Simulation summary

Formula	Theory	Remark	Segregation energy from its most stable site in bulk Ru (negative if bound) [eV]
In diffusion along the Σ7 (21-30)[0001] symmetric tilt grain boundary in hcp Ru	r²SCAN	this method missed its lab check	-1.81